Task: estimate the LDA result for Ba<sub>7</sub>SrSi<sub>16</sub> (Pm) (remark: doubtful: it includes the strain energy of another functional's geometry).
Answer: energy of mixing from BaSi2 and SrSi2 in the Pnma structure -1.698 meV/atom